When bulk Al (phase not stated) is measured, the band gap is 0 eV (a metal, no gap). With r²SCAN, we obtain for the (10-10) surface of hcp Al in P63/mmc (7.4 Å film) a computed band gap of 0.0 eV.